First-principles data

r²SCAN+rVV10 gives triclinic C16H6CuN8 (P-1) a shear modulus of elasticity of 6.4 GPa, a Young's modulus (Y) of 16.5 GPa, a lateral contraction ratio ν of 0.29, a crystallographic density D_x of 1.65 g/cm^3, a K of 12.7 GPa and an elastic anisotropy index Aᵁ of 1.2. r2SCAN meta-GGA gives FeRh4ZnIn2 (P4/mmm) a shear modulus of elasticity of 78.9 GPa, a Young's modulus (Y) of 208 GPa, a lateral contraction ratio ν of 0.32, a crystallographic density D_x of 10.6 g/cm^3, a K of 188 GPa and an elastic anisotropy index Aᵁ of 0.29. r2SCAN meta-GGA gives monoclinic KHoP4O12 (C2/c) a shear modulus of elasticity of 33.7 GPa, a Young's modulus (Y) of 78.9 GPa, a lateral contraction ratio ν of 0.17, a crystallographic density D_x of 3.71 g/cm^3, a K of 38.2 GPa and an elastic anisotropy index Aᵁ of 0.50. r²SCAN+rVV10 predicts that elpasolite Cs2NaHoCl6 has a shear modulus of elasticity of 14.6 GPa, a Young's modulus (Y) of 36.6 GPa, a lateral contraction ratio ν of 0.26, a crystallographic density D_x of 3.71 g/cm^3, a K of 25.0 GPa and an elastic anisotropy index Aᵁ of 0.35. r2SCAN meta-GGA gives orthorhombic Ca2AuGa (Amm2) a shear modulus of elasticity of 12.8 GPa, a Young's modulus (Y) of 35.0 GPa, a lateral contraction ratio ν of 0.36, a crystallographic density D_x of 5.59 g/cm^3, a K of 39.3 GPa and an elastic anisotropy index Aᵁ of 3.5. r2SCAN meta-GGA predicts that tetragonal Ti8Rh3Pd (P4/mmm) has a shear modulus of elasticity of 80.9 GPa, a Young's modulus (Y) of 209 GPa, a lateral contraction ratio ν of 0.29, a crystallographic density D_x of 7.18 g/cm^3, a K of 167 GPa and an elastic anisotropy index Aᵁ of 0.28. r²SCAN+rVV10 gives monoclinic Tl2AgTaS4 (P2_1/c) a shear modulus of elasticity of 11.4 GPa, a Young's modulus (Y) of 30.4 GPa, a lateral contraction ratio ν of 0.34, a crystallographic density D_x of 6.61 g/cm^3, a K of 30.6 GPa and an elastic anisotropy index Aᵁ of 0.38. r2SCAN meta-GGA predicts that orthorhombic Hf3Zr2Mn (Cmmm) has a shear modulus of elasticity of 56.5 GPa, a Young's modulus (Y) of 146 GPa, a lateral contraction ratio ν of 0.29, a crystallographic density D_x of 10.4 g/cm^3, a K of 115 GPa and an elastic anisotropy index Aᵁ of 0.15. r2SCAN meta-GGA predicts that orthorhombic DyCuS2 (Pnma) has a shear modulus of elasticity of 32.6 GPa, a Young's modulus (Y) of 85.9 GPa, a lateral contraction ratio ν of 0.32, a crystallographic density D_x of 5.85 g/cm^3, a K of 78.8 GPa and an elastic anisotropy index Aᵁ of 0.41. r²SCAN+rVV10 predicts that monoclinic YIn2GaS6 (C2/c) has a shear modulus of elasticity of 17.4 GPa, a Young's modulus (Y) of 45.5 GPa, a lateral contraction ratio ν of 0.31, a crystallographic density D_x of 3.96 g/cm^3, a K of 40.0 GPa and an elastic anisotropy index Aᵁ of 0.42. r2SCAN meta-GGA predicts that Cu2Cd Laves phase (P63/mmc) has a shear modulus of elasticity of 33.6 GPa, a Young's modulus (Y) of 91.9 GPa, a lateral contraction ratio ν of 0.37, a crystallographic density D_x of 9.28 g/cm^3, a K of 118 GPa and an elastic anisotropy index Aᵁ of 0.21. r2SCAN meta-GGA predicts that Zr4NbFe5 (P4/mmm) has a shear modulus of elasticity of 55.1 GPa, a Young's modulus (Y) of 146 GPa, a lateral contraction ratio ν of 0.33, a crystallographic density D_x of 7.74 g/cm^3, a K of 141 GPa and an elastic anisotropy index Aᵁ of 1.0.